Formula, Symmetry, Functional, Result, experiment
CsPt₃Ga₄, "P4/mmm, #123", r²SCAN, ρ 8.99 g/cm³; formation energy ΔE_cp relative to the most competing phases 105 meV atom⁻¹; energy of cohesion 4.13 eV/atom; total DOS at the Fermi energy 0.35 per eV per atom, -
ZrNb₂N₄, "P6₃/mmc, #194", r²SCAN, ρ 7.22 g/cm³; formation energy ΔE_cp relative to the most competing phases 197 meV atom⁻¹; energy of cohesion 6.60 eV/atom, -
Fe₆RuPd, "P4mm, #99", r²SCAN, ρ 9.04 g/cm³; formation energy ΔE_cp relative to the most competing phases 62 meV atom⁻¹; energy of cohesion 4.77 eV/atom; total DOS at the Fermi energy 0.77 per eV per atom, -
Mg₂Zr, "P3̄m1, #164", r²SCAN, ρ 3.35 g/cm³; formation energy ΔE_cp relative to the most competing phases 36 meV atom⁻¹; total DOS at the Fermi energy 0.55 per eV per atom, -
Ga₃AlAs₄, "I4̄2m, #121", r²SCAN, ρ 4.88 g/cm³; formation energy ΔE_cp relative to the most competing phases 3 meV atom⁻¹; energy of cohesion 3.44 eV/atom, -
CaPdO3, Pnma, r²SCAN, ρ 5.65 g/cm³; formation energy ΔE_cp relative to the most competing phases 41 meV atom⁻¹; energy of cohesion 4.58 eV/atom, -
GaSi₁₈As₆, "P3̄1m, #162", r²SCAN, ρ 3.12 g/cm³; formation energy ΔE_cp relative to the most competing phases 95 meV atom⁻¹; energy of cohesion 4.15 eV/atom; total DOS at the Fermi energy 0.19 per eV per atom, -
GaAsO₄, "P1̄, #2", r²SCAN, ρ 4.86 g/cm³; energy of cohesion 4.47 eV/atom, "GaAsO4 (hexagonal, P3121): density = 4.2 g/cm³"